Computed values

Formula & Space group & Theory & Calculated E_gap [eV] \\
\hline
Pb6Cd4Se4TeS5 & Pm & r²SCAN & 0.55 \\